Simulation summary

amorphous ternary oxide containing indium and zinc in a mole ratio of 1 to 5, O atom (bonded to 1 In and 3 Zn; 3.96 Å from the defect) at interstitial H (charge +1; as a hydroxyl; nearest metals Zn at 2.3 Å, Zn at 2.4 Å, In at 2.5 Å, In at 2.7 Å and Zn at 2.9 Å)
functional: DFT-r2SCAN
remark: such values missed their lab check; a learned potential made the glass
oxygen-17 quadrupolar coupling C_Q: 2.34 MHz
quadrupole asymmetry parameter η: 0.47